[r²SCAN+rVV10] Gd8C4Br3 (R-3m): energy of formation = -1.0 eV per atom
[HSEsol] Na2BaSbH (P4/mbm): calculated least direct gap = 0.36 eV, density = 3.82 g/cm³
[r²SCAN] LaAlF6 (R-3m): volume = 12 Å³ per atom
[the RPA on the volume (on PBEsol's orbitals)] Li2SrSiO4 (lithium strontium orthosilicate) (P3121): volume by the RPA = 11.30 Å³ per atom